Simulation summary

| crystal | case | method | remark | shortest nonbonded P···H distance between adsorbate P and surface H [Å] | maximum adsorption-induced P–H bond length change [Å] |
|---|---|---|---|---|---|
| adsorbed PH3 on the NH-terminated TiN(111) surface, with NH groups occupying all of the next N positions | molecularly adsorbed at 1.08 per nm² | r2SCAN+rVV10 | an idealized termination | 2.83 | 0.002 |